compound & symmetry & system & method & remark & threshold energy hν for an absorption coefficient of 1 per μm including the spin-orbit interaction [eV] \\
\hline
CaSnTe2 & #15 & gap: HSE06, wavelength: 1064, thickness: 500 & r²SCAN with spin-orbit coupling, by independent particles and with the shift to HSE06's gap, where absorption reaches 1 per μm & by direct transitions alone, 0.08 eV above the indirect gap & 1.65 \\
Bi2Ti2O7 & I-42d & gap: HSE06, wavelength: 589, thickness: 500 & r²SCAN with spin-orbit coupling, by independent particles and with the shift to HSE06's gap, where absorption reaches 1 per μm & - & 3.60 \\
LiMg11HgAu5Al6O24 & #2 & gap: HSE06, wavelength: 589, thickness: 500 & r²SCAN with spin-orbit coupling, by independent particles and with the shift to HSE06's gap, where absorption reaches 1 per μm & by direct transitions alone, 0.26 eV above the indirect gap & 2.26 \\